r2SCAN+rVV10 run on fluorine-passivated α-Al2O3(0001) with 15.3 fluorine atoms per nm², ligand transfer F* + NbCl5 → Cl* + NbFCl4, which hands Cl to a top Al atom (originally bonded to 3 O and 3 F), 1.37 nm² surface cell (remark: a surface atom is also pulled from its site; the product has a lower form) finished: length of the new Cl-Al bond in the product = 2.05 Å